First-principles data

| formula | symmetry | method | net magnetic moment μ [μ_B/atom] |
|---|---|---|---|
| Ba3AsP2 | P-62m | r2SCAN+rVV10 | 0.00 |
| SrP3 | C2/m | DFT (r2SCAN) | 0.00 |
| In5Ge | Cmmm | DFT (r2SCAN) | 0.00 |
| LaZnAl3 | I4mm | DFT (r2SCAN) | 0.00 |